C6Cl2N2S4 (P21/c) (+2.4% biaxial strain in the (001) plane) was studied in r2SCAN+D4 (remark: doubtful), where its mean electron mass equals 1.65 electron masses. lanthanum palladium arsenide (La2PdAs2) (P63/mmc) (at 1.5 GPa) was studied in DFT (r2SCAN), where its calculated band gap equals 0.00 eV. the Ni-Au-Al compound Ni2AuAl (F-43m) was studied in MACE-MPA-0 (machine-learned potential), where its elastic constant C11 equals 149.7 GPa, its elastic constant C12 equals 171.4 GPa and its elastic constant C44 equals 76.69 GPa. rubidium magnesium bismuth chloride (RbMgBiCl6) (P312) (at 3 GPa) was studied in DFT-PBEsol, where its volume equals 27.1 Å³ per atom. Within MACE-MPA-0 (machine-learned potential), In8Ga2AsPSb8 (C222) is found to have a volume of 33.1 Å³ per atom. Within DFT (LDA), the Ti-Sn compound Ti2Sn (P63/mmc) (+2.4% biaxial strain in the (10-10) plane) is found to have a density of states within about 0.2 eV of the Fermi level of 0.683 states/eV per atom, an energy relative to the unstrained cell of 14.31 meV/atom and a mean in-plane stress, positive in tension of 5.190 GPa. Within AM05, the Co-Al compound Co3Al4 (I4/mmm) is found to have a density of states within about 0.2 eV of the Fermi level of 0.870 states/eV per atom, a spin polarisation near the Fermi level of -46.61 % and a largest spin moment on one atom of 1.162 μB. Bi2O2Te (I4/mmm) (+3% shear strain between [100] and [001]) was studied in HSE12s, where its calculated band gap equals 0.28 eV.